Simulation summary

When tetragonal GaFeTa4 (P4/mcc) is calculated with DFT (r2SCAN), the width of the spectral range with hyperbolic behavior is 0.00 eV, the CIELAB chroma is 4, the lightness index L* is 79, the CIELAB red–green component is -1, the color coordinate b* is 3 and the plasma energy (minimum over polarisation directions) is 1.57 eV.
We ran DFT (r2SCAN) on tetragonal Au3CaSi (P4/nmm) and found that its width of the spectral range with hyperbolic behavior is 0.00 eV, its CIELAB chroma is 5.4, its lightness index L* is 81, its CIELAB red–green component is 3, its color coordinate b* is 5 and its plasma energy (minimum over polarisation directions) is 5.38 eV.